formula	theory	remark	Ea for hopping along the fast-diffusion direction [eV]	Ea (exchange mechanism, adatom with surface atom) [eV]
a single Mo adatom on Cu(100) with In in a quarter of its top layer	r2SCAN+rVV10	not checked against measurements; the adatom is metastable, as it's lower once it enters or rearranges the surface; the adatom is partly embedded, or the surface buckles under it; functionals disagree on its spin; the added element's arrangement is assumed	0.369	0.466